DFT (r2SCAN) predicts that an O atom (bonded to 1 Ga and 3 Zn at 1.89 to 2.35 Å) in amorphous indium gallium zinc oxide with an atomic ratio of In:Ga:Zn = 1:3:2 (melt-quench model no. 6, without defects) (remark: such values missed their lab check; a learned potential made the glass) has a quadrupole coupling C_Q of ¹⁷O of 3.46 MHz and a field-gradient asymmetry η of 0.12.